We ran PBE0-D3(BJ)/SMD//B3LYP-D4 on the combined attack of HF and H₃O⁺ on a SiH₂(GeH₃)-OH cluster representing SiGe with Si–O bond rupture in aqueous medium (reactants plus 3 explicit H2O, preformed etchant complex conc. 1 M, associative mechanism) (remark: this method missed its lab check) and found that its activation free energy at 25 °C (largest rise from the reactants or any earlier minimum) is 46.9 kJ/mol and its log₁₀(k_TST/s⁻¹) per bond (25 °C, [preassociated etchant] = 1 M) is 4.6.
When the aqueous cleavage of the Si-O bond of Si(C(CH3)3)(OH)2-OSiH3 (a cluster model of a low-k film or a silane's monolayer) by H3PO4 (3 further explicit waters, etchant at 1 mol/L, an alternative to the lowest path found, associative path) is calculated with ωB97M-V/SMD//B3LYP-D4 (remark: this method missed its lab check), the activation free energy at 25 °C (largest rise from the reactants or any earlier minimum) is 100.6 kJ/mol.
We ran ωB97M-V/SMD//B3LYP-D4 on the Si–Si bond-breaking reaction of NH₄⁺/F⁻ with SiH(SiH₃)(OH)-SiH₃, a cluster model for silicon, in water (extra explicit H2O: 3, etchant: 1 mol/L, preassociated, mechanism: associative, path: alternative to lowest found) (remark: this method missed its lab check) and found that its activation free energy at 25 °C (largest rise from the reactants or any earlier minimum) is 62.7 kJ/mol.
When W-N scission by HF at an oxidized W nitride surface (aqueous, cluster model WO₂(OH)-NHWO₂OH) (3 additional explicit water molecules, 1 M etchant, pathway in which the metal first binds the incoming group) is calculated with ωB97M-V/SMD//B3LYP-D4 (remark: this method missed its lab check; the metal has fewer neighbors than in many solids, so may react far more easily than its film; the metal may hold too few waters; ωB97M-V's barriers on metals are below measured ones; forms with a further bridge, which can be much lower, were left out), the activation free energy at 25 °C (largest rise from the reactants or any earlier minimum) is 8.0 kJ/mol and the log₁₀(k_TST/s⁻¹) per bond (25 °C, [etchant] = 1 M) is 11.4.
When the SiON wet-etch step in which H₂F₃⁻ cleaves the Si-N bond of the model cluster Si(OSiH₃)₂(NH₂)-NHSiH₃ in water (microsolvated by 3 extra waters, 1 mol/L etchant, associative route) is calculated with LC-ωPBE-D3(BJ)/SMD//B3LYP-D4 (remark: this method missed its lab check; probably overstates the barrier, as another protonated group would leave first; ωB97M-V's Si-N barriers are far below those from measured etch rates), the activation free energy at 25 °C (largest rise from the reactants or any earlier minimum) is 46.1 kJ/mol and the log₁₀(k_TST/s⁻¹) per bond (25 °C, [etchant] = 1 M) is 4.7.
We ran DLPNO-CCSD(T)/CBS//B3LYP-D4 plus ωB97M-V/SMD solvation on aqueous-phase HF attack cleaving the B–O linkage of a B(OH)₂-OSi(OH)₃ cluster representing borosilicate glass (microsolvated by 2 extra waters, 1 mol/L etchant, associative route) (remark: this method missed its lab check) and found that its activation free energy at 25 °C (largest rise from the reactants or any earlier minimum) is 69.7 kJ/mol and its log₁₀(k_TST/s⁻¹) per bond (25 °C, [etchant] = 1 M) is 0.6.
We ran r2SCAN-D4/SMD//B3LYP-D4 on the aqueous oxidation of the Si-P bond of SiH2(OH)-PH2 (a cluster model of phosphorus-doped silicon) by H2O2 with NH3 (nonconcerted oxidation, 3 additional explicit H₂O, 1 M preformed etchant complex) (remark: this method missed its lab check) and found that its activation free energy at 25 °C (largest rise from the reactants or any earlier minimum) is 43.6 kJ/mol and its log₁₀(k_TST/s⁻¹) per bond (25 °C, [preassociated etchant] = 1 M) is 5.2.
When H₃PO₄-induced splitting of AlCl₂(H₂O)-SbH₂ (AlSb model cluster) at its Al–Sb bond under aqueous conditions (3 additional explicit water molecules, 1 M etchant, pathway in which the metal first binds the incoming group) is calculated with LC-ωPBE-D3(BJ)/SMD//B3LYP-D4 (remark: this method missed its lab check; the metal has fewer neighbors than in many solids, so may react far more easily than its film; the metal may hold too few waters; ωB97M-V's barriers on metals are below measured ones), the activation free energy at 25 °C (largest rise from the reactants or any earlier minimum) is 32.4 kJ/mol and the log₁₀(k_TST/s⁻¹) per bond (25 °C, [etchant] = 1 M) is 7.1.
We ran LC-ωPBE-D3(BJ)/SMD//B3LYP-D4 on Zn–Te bond oxidation in Zn(OH)(H₂O)₂-TeH (ZnTe cluster model) by aqueous H₂O₂ (microsolvated by 3 additional H2O, c(etchant) = 1 mol/L, oxidation in multiple steps) (remark: this method missed its lab check; the metal has fewer neighbors than in many solids, so may react far more easily than its film; the metal may hold too few waters; ωB97M-V's barriers on metals are below measured ones) and found that its activation free energy at 25 °C (largest rise from the reactants or any earlier minimum) is 120.9 kJ/mol and its log₁₀(k_TST/s⁻¹) per bond (25 °C, [etchant] = 1 M) is -8.4.
When the aqueous cleavage of the Zr-O bond of ZrF₃-OSi(OH)₃ (a cluster model of a silicate of Zr) by water (pure-water hydrolysis, 3 explicit water molecules added) is calculated with r2SCAN-D4/SMD//B3LYP-D4 (remark: this method missed its lab check; the metal has fewer neighbors than in many solids, so may react far more easily than its film; the metal may hold too few waters; ωB97M-V's barriers on metals are below measured ones; forms with a further bridge, which can be much lower, were left out), the activation free energy at 25 °C (largest rise from the reactants or any earlier minimum) is 50.9 kJ/mol and the log₁₀(k_TST/s⁻¹) per bond (pure H₂O, 25 °C) is 3.9.
We ran ωB97M-V/SMD//B3LYP-D4 on the aqueous-phase reaction in which peroxyacetic acid oxidizes the Si–H bond of the silicon model cluster SiH₂(SiH₃)–H (oxidation in a single elementary step, 1 molar etchant, 3 more waters included explicitly) (remark: this method missed its lab check) and found that its activation free energy at 25 °C (largest rise from the reactants or any earlier minimum) is 141.8 kJ/mol, its log₁₀(k_TST/s⁻¹) per bond (25 °C, [etchant] = 1 M) is -12.1 and its log_10 of the second-order transition-state theory rate constant per bond in M⁻¹ s⁻¹ (25 °C, dilute limit) is -12.1.
We ran ωB97M-V/C-PCM//B3LYP-D4 on the aqueous cleavage of the Mo-N bond of MoO2(OH)-NHMoO2OH (a cluster model of the oxidised surface of a nitride of Mo) by HF (3 further explicit waters, etchant at 1 mol/L, a path on which the metal first binds the new group) (remark: this method missed its lab check; the metal has fewer neighbors than in many solids, so may react far more easily than its film; the metal may hold too few waters; ωB97M-V's barriers on metals are below measured ones; forms with a further bridge, which can be much lower, were left out) and found that its activation free energy at 25 °C (largest rise from the reactants or any earlier minimum) is 18.4 kJ/mol and its log₁₀(k_TST/s⁻¹) per bond (25 °C, [etchant] = 1 M) is 9.6.
When the cleavage of the Zr–O bond of the zirconium silicate cluster model Zr(OSiH₃)₂(OH)-OSiH₃ by OH⁻ in water (3 additional explicit water molecules, 1 M etchant, hydrolysis) is calculated with PBE0-D3(BJ)/SMD//B3LYP-D4 (remark: this method missed its lab check; the vibrations don't confirm a saddle; the metal has fewer neighbors than in many solids, so may react far more easily than its film; the metal may hold too few waters; ωB97M-V's barriers on metals are below measured ones; forms with a further bridge, which can be much lower, were left out), the activation free energy at 25 °C (largest rise from the reactants or any earlier minimum) is 46.7 kJ/mol and the log₁₀(k_TST/s⁻¹) per bond (25 °C, [etchant] = 1 M) is 4.6.
We ran r2SCAN-D4/SMD//B3LYP-D4 on In–P bond oxidation in In(OH)₂(H₂O)-PH₂ (InP cluster model) by aqueous H₂O₂ (microsolvated by 6 additional H2O, c(etchant) = 1 mol/L, oxidation in multiple steps) (remark: this method missed its lab check; the metal has fewer neighbors than in many solids, so may react far more easily than its film; the metal may hold too few waters; ωB97M-V's barriers on metals are below measured ones) and found that its activation free energy at 25 °C (largest rise from the reactants or any earlier minimum) is 61.2 kJ/mol and its log₁₀(k_TST/s⁻¹) per bond (25 °C, [etchant] = 1 M) is 2.1.
When the attack of aqueous HF₂⁻, accompanied by NH₄⁺, that breaks the Ge–Ge bond of the Ge cluster model GeH₂(OH)-GeH₃ (extra explicit H2O: 3, etchant: 1 mol/L, preassociated, mechanism: associative, path: alternative to lowest found) is calculated with ωB97M-V/C-PCM//B3LYP-D4 (remark: this method missed its lab check; rough, as a constrained structure stands in for a saddle; ωB97M-V's barriers for Ge and SiGe are far above those from measured etch rates), the activation free energy at 25 °C (largest rise from the reactants or any earlier minimum) is 135.1 kJ/mol.
When the aqueous oxidation of the Ge-Sn bond of GeF3-SnH3 (a cluster model of GeSn) by HO2⁻ (3 further explicit waters, etchant at 1 mol/L, multistep oxidation) is calculated with r2SCAN-D4/SMD//B3LYP-D4 (remark: this method missed its lab check; another path, with a much lower barrier, may be taken instead; a lower path may exist), the Gibbs energy of activation at 25 °C taken as the largest increase from the reactants or any preceding minimum on or off the reaction path is 57.9 kJ/mol and the log₁₀(k_TST/s⁻¹) per bond (25 °C, [etchant] = 1 M) is 2.7.
We ran PBE0-D3(BJ)/SMD//B3LYP-D4 on the aqueous cleavage of the Si-O bond of Si(OSi(OH)3)(OH)2-OSi(OH)3 (a cluster model of SiO2) by water (helped by H3PO4) (3 further explicit waters, etchant at 1 mol/L, associative path) (remark: this method missed its lab check) and found that its activation free energy at 25 °C (largest rise from the reactants or any earlier minimum) is 74.1 kJ/mol and its log₁₀(k_TST/s⁻¹) per bond (25 °C, [etchant] = 1 M) is -0.2.
We ran ωB97M-V/C-PCM//B3LYP-D4 on hydrolytic cleavage of the tungsten–oxygen bond of the WO₃ model compound WO₂(OH)-OWO₂OH facilitated by aqueous NH₃ (3 additional explicit water molecules, 1 M etchant, hydrolysis) (remark: this method missed its lab check; the vibrations don't confirm a saddle; the metal has fewer neighbors than in many solids, so may react far more easily than its film; the metal may hold too few waters; ωB97M-V's barriers on metals are below measured ones; forms with a further bridge, which can be much lower, were left out) and found that its activation free energy at 25 °C (largest rise from the reactants or any earlier minimum) is 41.3 kJ/mol and its log₁₀(k_TST/s⁻¹) per bond (25 °C, [etchant] = 1 M) is 5.6.
When the aqueous oxidation of the In-P bond of In(OH)2(H2O)-PH2 (a cluster model of InP) by Br2 (3 further explicit waters, etchant at 1 mol/L, multistep oxidation) is calculated with ωB97M-V/C-PCM//B3LYP-D4 (remark: this method missed its lab check; rough, as its top isn't a saddle; the metal has fewer neighbors than in many solids, so may react far more easily than its film; the metal may hold too few waters; ωB97M-V's barriers on metals are below measured ones), the activation free energy at 25 °C (largest rise from the reactants or any earlier minimum) is 13.4 kJ/mol and the log₁₀(k_TST/s⁻¹) per bond (25 °C, [etchant] = 1 M) is 10.4.
When HF/H₃O⁺-mediated cleavage of the Zr–N bond in aqueous solution (oxidised zirconium nitride surface modelled as a ZrF₃-NH₂ cluster) (route starting with metal binding of the new group, in 1 M pre-associated etchant with 3 extra explicit solvent waters) is calculated with ωB97M-V/C-PCM//B3LYP-D4 (remark: this method missed its lab check; the metal has fewer neighbors than in many solids, so may react far more easily than its film; the metal may hold too few waters; ωB97M-V's barriers on metals are below measured ones), the activation free energy at 25 °C (largest rise from the reactants or any earlier minimum) is 67.5 kJ/mol and the log₁₀(k_TST/s⁻¹) per bond (25 °C, [preassociated etchant] = 1 M) is 1.0.
We ran PBE0-D3(BJ)/SMD//B3LYP-D4 on the wet-etch step in which F⁻, with NH₄⁺ present, breaks the Si-Si bond of Si(OH)₂-Si on an edge of a ten-atom silicon cluster terminated by H (cluster model of the (100) Si face), in aqueous solution (reactants plus 3 explicit H2O, preformed etchant complex conc. 1 M, associative mechanism) (remark: this method missed its lab check) and found that its activation free energy at 25 °C (largest rise from the reactants or any earlier minimum) is 37.8 kJ/mol and its log₁₀(k_TST/s⁻¹) per bond (25 °C, [preassociated etchant] = 1 M) is 6.2.
When Ge-Si bond oxidation of the SiGe model cluster GeH(SiH₃)₂-SiH₃ by aqueous peroxyacetic acid/HF (3 additional explicit water molecules, 1 M preassociated etchant, single-step oxidation) is calculated with ωB97M-V/C-PCM//B3LYP-D4 (remark: this method missed its lab check; ωB97M-V's barriers for Ge and SiGe are far above those from measured etch rates), the activation free energy at 25 °C (largest rise from the reactants or any earlier minimum) is 128.5 kJ/mol and the log₁₀(k_TST/s⁻¹) per bond (25 °C, [preassociated etchant] = 1 M) is -9.7.
When the aqueous cleavage of the Si-O bond of Si(OSiH3)3-OSiH3 (a cluster model of SiO2) by HF with H3PO4 (3 further explicit waters, etchant at 1 mol/L, its parts already together, associative path) is calculated with ωB97M-V/C-PCM//B3LYP-D4 (remark: this method missed its lab check), the activation free energy at 25 °C (largest rise from the reactants or any earlier minimum) is 83.2 kJ/mol and the log₁₀(k_TST/s⁻¹) per bond (25 °C, [preassociated etchant] = 1 M) is -1.8.
We ran ωB97M-V/C-PCM//B3LYP-D4 on the cleavage of the Ga–O bond by aqueous F⁻ in the GaF₂(H₂O)-OGa(OH)₂(H₂O) cluster model of Ga₂O₃ (3 additional explicit water molecules, 1 M etchant, pathway in which the metal first binds the incoming group) (remark: this method missed its lab check; the metal has fewer neighbors than in many solids, so may react far more easily than its film; the metal may hold too few waters; ωB97M-V's barriers on metals are below measured ones; forms with a further bridge, which can be much lower, were left out) and found that its activation free energy at 25 °C (largest rise from the reactants or any earlier minimum) is 42.5 kJ/mol and its log₁₀(k_TST/s⁻¹) per bond (25 °C, [etchant] = 1 M) is 5.4.
When H₂O₂-induced Si–Ge bond oxidation with F⁻ participation in aqueous medium for a cluster mimicking SiGe (SiH(GeH₃)₂-GeH₃) (nonconcerted oxidation, 3 additional explicit H₂O, 1 M preformed etchant complex) is calculated with LC-ωPBE-D3(BJ)/SMD//B3LYP-D4 (remark: this method missed its lab check; ωB97M-V's barriers for Ge and SiGe are far above those from measured etch rates), the activation free energy at 25 °C (largest rise from the reactants or any earlier minimum) is 137.5 kJ/mol and the log₁₀(k_TST/s⁻¹) per bond (25 °C, [preassociated etchant] = 1 M) is -11.3.
When aqueous-phase HF₂⁻ attack cleaving the B–O linkage of a B(OH)₂-OSi(OH)₃ cluster representing borosilicate glass (no extra explicit H2O, [etchant] = 1 M, associative mechanism) is calculated with ωB97M-V/C-PCM//B3LYP-D4 (remark: this method missed its lab check; with so few waters the barrier may be far off), the activation free energy at 25 °C (largest rise from the reactants or any earlier minimum) is 56.3 kJ/mol and the log₁₀(k_TST/s⁻¹) per bond (25 °C, [etchant] = 1 M) is 2.9.
We ran r2SCAN-D4/SMD//B3LYP-D4 on H₂PO₄⁻-mediated Si–N bond scission in the SiCN model cluster Si(CH₃)(OH)₂-NHSiH₃ in water (microsolvated by 3 extra waters, 1 mol/L etchant, associative route) (remark: this method missed its lab check; ωB97M-V's Si-N barriers are far below those from measured etch rates) and found that its activation free energy at 25 °C (largest rise from the reactants or any earlier minimum) is 56.5 kJ/mol and its log₁₀(k_TST/s⁻¹) per bond (25 °C, [etchant] = 1 M) is 2.9.
When H₃O⁺-mediated Ge–Si bond hydrolysis in GeH(OH)₂–SiH₃ (SiGe cluster model) in aqueous solution (1 M etchant, 3 more waters treated explicitly, direct channel with no intermediate adduct, distinct from the lowest-lying path found) is calculated with LC-ωPBE-D3(BJ)/SMD//B3LYP-D4 (remark: this method missed its lab check; probably too high, as the hydronium must stay beside the bond; ωB97M-V's barriers for Ge and SiGe are far above those from measured etch rates), the activation free energy at 25 °C (largest rise from the reactants or any earlier minimum) is 222.8 kJ/mol.
When aqueous Si–H oxidation of SiH₂(OH)-H with H₂O₂ as the oxidant (microsolvated by 3 additional H2O, c(etchant) = 1 mol/L, oxidation in multiple steps) is calculated with r2SCAN-D4/SMD//B3LYP-D4 (remark: this method missed its lab check), the activation free energy at 25 °C (largest rise from the reactants or any earlier minimum) is 70.3 kJ/mol and the log₁₀(k_TST/s⁻¹) per bond (25 °C, [etchant] = 1 M) is 0.5.
We ran ωB97M-V/C-PCM//B3LYP-D4 on the wet chemical oxidation of the Ge-Si bond in SiGe (cluster model GeH(OH)₂-SiH₃) by ClO⁻ in water (microsolvated by 3 additional H2O, c(etchant) = 1 mol/L, oxidation in multiple steps) (remark: this method missed its lab check; only the oxidant's O transfer was searched, and its Cl transfer may be much faster; ωB97M-V's barriers for Ge and SiGe are far above those from measured etch rates) and found that its activation free energy at 25 °C (largest rise from the reactants or any earlier minimum) is 41.4 kJ/mol and its log₁₀(k_TST/s⁻¹) per bond (25 °C, [etchant] = 1 M) is 5.5.
We ran r2SCAN-D4/SMD//B3LYP-D4 on Si–N bond cleavage in Si(CH₂SiH₃)(OH)₂-NHSiH₃ (SiCN cluster model) by HO₂⁻ in aqueous solution with the anion's O–O bond left intact (microsolvated by 3 extra waters, 1 mol/L etchant, associative route) (remark: this method missed its lab check; ωB97M-V's Si-N barriers are far below those from measured etch rates) and found that its activation free energy at 25 °C (largest rise from the reactants or any earlier minimum) is 52.6 kJ/mol and its log₁₀(k_TST/s⁻¹) per bond (25 °C, [etchant] = 1 M) is 3.6.
We ran PBE0-D3(BJ)/SMD//B3LYP-D4 on the Y-O bond-breaking step in the wet etch of Y(OH)₂(H₂O)-OSi(OH)₃ (cluster model of Y silicate) by aqueous H₂O₂ (O-O bond retained) (3 additional explicit water molecules, 1 M etchant, pathway in which the metal first binds the incoming group) (remark: this method missed its lab check; the metal has fewer neighbors than in many solids, so may react far more easily than its film; the metal may hold too few waters; ωB97M-V's barriers on metals are below measured ones; forms with a further bridge, which can be much lower, were left out) and found that its activation free energy at 25 °C (largest rise from the reactants or any earlier minimum) is 35.0 kJ/mol and its log₁₀(k_TST/s⁻¹) per bond (25 °C, [etchant] = 1 M) is 6.7.